Sn<sub>6</sub>Cu<sub>5</sub>Au (space group P-3m1, no. 164) by r²SCAN => D(E) averaged from about 0.4 eV below to about 0.4 eV above E<sub>F</sub> 0.307 states/eV per atom
Mn2PBr (space group R-3m) by SevenNet-0 (machine-learned potential) (remark: not the ground state) => bulk modulus K 62 GPa
Pb3ZrTi2O9 (space group Pmm2), +2% biaxial strain in the (100) plane by PET-MAD-S 1.6 (machine-learned potential) => elastic strain energy 5.035 meV atom⁻¹, average of the two in-plane principal stresses (tension taken as positive) 2.827 GPa
PdPtCoMn (space group Pmmm, no. 47) by DFT-LDA => total magnetic moment per atom 1.16 μ_B/atom
Ga2AlBAs4 (space group Pm), +0.75% uniaxial strain along [100] by PBEsol0 => computed direct gap E<sub>g</sub>,dir 1.989 eV
ZnPb<sub>2</sub>S<sub>3</sub> (space group I4/mmm, no. 139) by GGA-PBE => ρ<sub>calc</sub> 6.408 g/cm³, average nearest-neighbor distance ⟨d<sub>NN</sub>⟩ 2.499 Å, a 4.180 Å, c lattice constant 17.08 Å, mean distance between the S site and its first-shell neighbors 2.727 Å
Sn<sub>3</sub>CGe<sub>2</sub> (space group Cm, no. 8) by vdW-DF-cx => formation energy 0.46 eV per atom
MnPbCO<sub>4</sub> (space group Pnma, no. 62) by PBE+U => volume 14.5 Å^3/atom
SiGeO<sub>4</sub> (space group I-4m2, no. 119) by GGA-PBE => volume 9.8 Å^3/atom
In4GaAlAs6 (space group #8) by PBEsol+D3(BJ) => computed energy band gap 0.00 eV
TaBi<sub>2</sub>SbO<sub>8</sub> (space group Immm, no. 71) by HSE06@PBE => computed energy band gap 1.54 eV
Co2AuCu3Sn6 (space group P312) by MACE-MPA-0 (machine-learned potential) => volume 19.2 Å^3/atom
ScZnTlC2 (space group P-4m2) by MACE-MPA-0 (machine-learned potential) => softest optical mode frequency at q = 0 (negative if unstable) -58.82 cm^-1
Mg<sub>4</sub>YbSrSb<sub>4</sub> (space group P2/m, no. 10) by HSE (remark: doubtful: the step to a band edge, which was taken from another method's bands, may not hold here; 4f levels left out) => computed energy band gap 1.15 eV
KSnF3 (space group Pm-3m) by GGA-PBEsol => softest optical mode frequency at q = 0 (negative if unstable) -166.2 cm^-1
Cd<sub>3</sub>PbS<sub>2</sub>Se<sub>2</sub> (space group Cm, no. 8), (100) biaxial strain, ε<sub>∥</sub> = +2%, ε<sub>⊥</sub> = 0 by GGA-PBEsol => CBM effective mass 0.26 m₀
WSSe, atomically thin sheet, -2% in-plane biaxial strain by GGA-PBE => elastic strain energy 13.18 meV atom⁻¹, average in-plane stress σ<sub>2D</sub> (+ tensile, − compressive) -3.462 N/m
Pb<sub>2</sub>SnSe<sub>2</sub>Te (space group P-3m1, no. 164) by GGA-PBEsol => volume 29.3 Å^3/atom
Fe5Co6Pt2Cu (space group P4mm) by GGA-PBEsol (remark: doubtful) => c lattice constant 20.66 Å
titanium(III) nitride (TiN) by GGA-PBE => a 4.248 Å, ρ<sub>calc</sub> 5.363 g/cm³, average nearest-neighbor distance ⟨d<sub>NN</sub>⟩ 2.124 Å, minimum first-shell distance around N 2.124 Å, longest N–neighbour distance in the first coordination sphere 2.124 Å; vs measured: a = 4.24 Å (cubic, 298 K), density = 5.4 g/cm³ (cubic, 293 K)
BaSrVO4 (space group Pna21) by PBE+U => largest single-site spin moment (m<sub>max</sub>) 0.960 μB
HfSiO4 (space group Fmmm) by GGA-PBEsol => a 5.567 Å, lattice parameter b 13.53 Å, c lattice constant 14.96 Å, ρ<sub>calc</sub> 3.190 g/cm³, average nearest-neighbor distance ⟨d<sub>NN</sub>⟩ 1.721 Å, minimum first-shell distance around Hf 1.904 Å; vs measured: HfSiO4 (zircon type (hafnon), I41/amd): density = 6.97 g/cm³ (synthetic)
BiCuTe<sub>2</sub> (space group R3m, no. 160) by GGA-PBE => D(E) averaged from about 0.2 eV below to about 0.2 eV above E<sub>F</sub> 0.310 states/eV per atom
MoWO<sub>6</sub>, atomically thin sheet, uniaxial strain ε<sub>yy</sub> = -1%, y in-plane and ⊥ shortest lattice vector by GGA-PBE => hole effective mass m<sub>h</sub>* harmonically averaged over directions 1.201 m₀, elastic strain energy 1.079 meV atom⁻¹, uniaxial stress as force per unit width (positive for tension) -1.617 N/m
Pt<sub>2</sub>AgAsO<sub>4</sub> (space group Immm, no. 71) by GGA-PBEsol => ρ<sub>calc</sub> 10.60 g/cm³, average nearest-neighbor distance ⟨d<sub>NN</sub>⟩ 1.968 Å, a 3.261 Å, lattice parameter b 4.712 Å, c lattice constant 12.99 Å, average distance from the As site to its 8 nearest neighbors 2.395 Å
Al<sub>2</sub>GaInO<sub>6</sub> (space group Pm, no. 6) by GGA-PBEsol => volume 10.8 Å^3/atom
Pb2SiGe3 (space group Cm), +3.6% uniaxial strain along [001], other dimensions held by DFT-LDA => D(E) averaged from about 0.2 eV below to about 0.2 eV above E<sub>F</sub> 0.082 states/eV per atom, elastic strain energy 9.243 meV atom⁻¹, axial stress under uniaxial loading (tensile positive) 3.039 GPa
iron(III) borate (FeBO<sub>3</sub>) (space group R-3c, no. 167), at the lattice parameters of ScBO<sub>3</sub> by AM05 => total magnetic moment per atom 1.00 μ_B/atom
Hg<sub>2</sub>STe (space group R3m, no. 160) by GGA-PBEsol => D(E) averaged from about 0.2 eV below to about 0.2 eV above E<sub>F</sub> 0.080 states/eV per atom, modulus of rigidity (Hill average) 13.24 GPa, Young's modulus (Voigt–Reuss–Hill average) 36.37 GPa, single-crystal elastic constant C11 69.67 GPa, single-crystal elastic constant C12 36.75 GPa, single-crystal elastic constant C13 34.87 GPa
TaTiZrN<sub>3</sub> (space group P3m1, no. 156) by PET-OMat-S (machine-learned potential) => volume 10.8 Å^3/atom
Co<sub>3</sub>NiZr<sub>2</sub> (space group R-3m, no. 166) by EAM (force field) => volume 13.8 Å^3/atom
WMoS4, sheet by GGA-PBEsol => IP 5.85 eV